Calculated properties

| compound | space group | method | V/N [Å³ per atom] |
|---|---|---|---|
| Ge2Sn9C5 | R3m | PET-OMAD-S (machine-learned potential) | 20 |
| ZrPtAl | P-62m | r2SCAN | 18 |
| Zr4RuAlC2 | P-6m2, hexagonal | PBEsol | 16 |
| ZnGe3C2 | P3m1, trigonal | SG4 | 15 |